Crystal, Space group, Case, Functional, Remark, Energy of substitution [eV]
WOCl₄, I4, "vanadium replacing W, 1 in 5", rev-vdW-DF2, -, 0.97
W-Pt-In compound WPt₆In, P4/mmm, "Ga replacing In, 1 in 4", HSE06, -, -0.04
WAl5, P6322, "Na substituting for W, 1 in 8", OFR2, doubtful: it includes the strain energy of another functional's geometry, 3.03
NbSe2, P63/mmc, "Y substituting for Nb (site 2 of 2), 1 in 12", HSE06+D3(BJ), doubtful: it includes the strain energy of another functional's geometry, -0.42
Hf-Ru-Co-Al compound HfRuCoAl, F4̄3m, "Sn replacing Al, 1 in 8", r2SCAN+SOC, -, 1.22
D03 Fe₃Ga, -, "Ti replacing Ga, 1 in 8", GGA-PBEsol, doubtful, -0.34
Pd-Ni-Cu compound PdNi₄Cu₃, P2/c, "Zn replacing Cu (site 1 of 2), 1 in 12", MACE-MPA-0 (machine-learned potential), -, -0.61
La-Ir-Pt-Ga compound LaIrPtGa₂, Cmme, "Sn replacing Ga (5-fold site), 1 in 12", r²SCAN, -, 0.67
Y-Pd-Ag compound Y₃PdAg₂, P4/mmm, "Au replacing Pd, 1 in 4", mBEEF, doubtful: it includes the strain energy of another functional's geometry, -0.17
MnAl12, Im-3, "Ta substituting for Mn, 1 in 4", GGA-PBEsol, -, 0.52
In₃Al₃As₄Sb₂, P2, "Zn replacing In (next to 2 As and 2 Sb), 1 in 6", GGA-PBEsol, -, 0.42
UB2, P6/mmm, "Nb substituting for U, 1 in 12", r2SCAN-L, doubtful: it includes the strain energy of another functional's geometry, 0.39
Ru, Fm-3m, "Cu substituting for Ru, 1 in 27", r2SCAN+rVV10, -, 0.45
Sc₃NbO (scandium niobium oxide), R3̄m, "Ta replacing Nb, 1 in 7", r2SCAN+D3(BJ)-ATM, -, 0.27
Cu₃AsS₄, P4̄3m, "Nb replacing Cu, 1 in 12", GGA-PBEsol, -, -1.10
HfTaS₂Se₂, Cm, "Bi replacing Se (next to 3 Ta), 1 in 12", r²SCAN, doubtful: it includes the strain energy of another functional's geometry, 2.19
Ti₆Ga₂P (titanium gallium phosphide), P6̄2m, "In replacing Ga, 1 in 6", vdW-DF3-opt2, -, 1.15
SrMgPdSi₂ (strontium magnesium palladium silicide), I4̄m2, "Pt replacing Pd, 1 in 5", LDA, doubtful: it includes the strain energy of another functional's geometry, -0.44
In₂BiO₅ (indium bismuth oxide), C2/c, "N replacing O (next to 2 Bi and 2 In), 1 in 20", HSE06, -, 3.06
LaRhSn5, P4/mmm, "Ga substituting for Sn (11-fold site), 1 in 20", r²SCAN, "doubtful: the cells may differ in a second way, such as a distortion that only some of them made, so their differences needn't come from the stated change", -0.42
NpOS, P4/nmm, "As replacing S, 1 in 8", PET-OMat-S (machine-learned potential), -, 2.05
Zr-Ru-Bi compound Zr₆RuBi₂, P31m, "Ti replacing Zr (13-fold site), 1 in 18", GGA-PBEsol, -, 0.59
chalcopyrite CdGeAs2, I-42d, "Ag substituting for Ge, 1 in 8", BLYP, doubtful: it includes the strain energy of another functional's geometry, 1.39
Sc₅GaN₆ (scandium gallium nitride), Pmmm, "O replacing N (site 2 of 4), 1 in 24", r2SCAN+D3(BJ)-ATM, -, -3.00